Within HSE, CdPbAsSb (No. 24) is found to have an electronic density of states near the Fermi level (within about 0.2 eV) of 0.031 states/eV per atom.